DFT results

According to PBEsol, SrPdAgSi2 (I-4m2) (remark: without LO-TO splitting) has a highest-frequency Γ mode without LO–TO splitting of 361 cm⁻¹.
At the rMS-RPBEl level, neutral Nb on the Ta site (site 2 of 2) in Ta2NbWSi8 (P2/m) (24-atom host supercell) shows a N(E) within ~0.4 eV of EF of 0.263 states/eV per atom.
According to r²SCAN, a neutral missing Al atom (14-fold site) in RhPt4Al5 (P4/m) (30-atom host supercell) has a N(E) within ~0.4 eV of EF of 0.411 states/eV per atom.
According to r²SCAN, the (110) facet of ordered PbS0.6Se0.4 (I4/mmm) (9.0 Å thin film) has an E_vac − E_CBM of 3.42 eV.
At the PBEsol level, the (100) surface of YScCr2O8 (I-4m2) (10.4 Å film) shows a work function of 4.96 eV.
At the PBEsol level, TiPt4 (Imma) shows a lowest optical phonon frequency at Γ (imaginary shown as negative) of 54.06 cm⁻¹.
At the r²SCAN+rVV10 level, a neutral Ni-on-Mn antisite in Mn2Fe5Ni3 (P2/m) (40-atom cell) shows a N(E) within ~0.4 eV of EF of 0.651 states/eV per atom, a spin polarisation in the vicinity of the Fermi level of -54.36 %, a M_tot per cell of 91.44 Bohr magnetons and a highest spin moment of any atom of 3.547 Bohr magnetons.
At the LDA level, VCo3Ni3 (P6_3/m) shows a N(E) within ~0.4 eV of EF of 1.019 states/eV per atom, a spin polarisation in the vicinity of the Fermi level of -35.81 % and a highest spin moment of any atom of 1.586 Bohr magnetons.
According to PBEsol+DMFT, the (10-10) facet of VMoP2 (P-3m1) (8.1 Å thin film) has a calculated energy gap of 0.00 eV.
According to r²SCAN, Cd-site Nb in chalcopyrite CdGeAs2 (I-42d) (1/10 substitution) has a calculated highest occupied to lowest unoccupied eigenvalue gap of 0.000 eV.
According to rev-vdW-DF2, a sheet of LiO2Cl (P4_2/ncm) (1L) has an E_vac − E_CBM of 2.08 eV.
At the r²SCAN+D3(BJ) level, Ca5MgS6 (C2/m) shows a directionally averaged hole effective mass (harmonic mean) of 0.531 m0.